Computed values

SrC2O2N2 (R3c) by r²SCAN -> highest polar LO phonon frequency 1601 cm⁻¹
Gd3NbO7 (P-1) by r2SCAN and PBEsol -> highest polar LO phonon frequency 697 cm⁻¹
La3ScS6 (Pnnm) by r²SCAN -> highest polar LO phonon frequency 396 cm⁻¹
SrGa2B2O7 (Cmcm) by r²SCAN -> highest polar LO phonon frequency 1449 cm⁻¹